Calculated properties

[the study of adsorption in HSE06+D4 (starting from r2SCAN's structures)] Al5 Ga1 Ge1 Ti2 (I4̄m2, tetragonal), (001) surface plane: ΔE_Cl* (HSE06+D4) = -1.07 eV